{"formula": "amorphous InGaZnO4 (cooled at 3 K/ps)", "case": "O atom (bonded to 2 Ga and 1 Zn; 2.29 Å from the defect) at interstitial H (charge -1; as a hydroxyl; nearest metals Zn at 2.5 Å, Ga at 2.7 Å, Ga at 2.8 Å, Zn at 2.8 Å and In at 2.9 Å)", "xc": "LAK on r²SCAN geometries", "remark": "such values missed their lab check; a learned potential made the glass; metals trap two of the electrons, and in HSE06 such forms are almost never as stable as charge +1", "quadrupole coupling C_Q of ¹⁷O [MHz]": 4.50}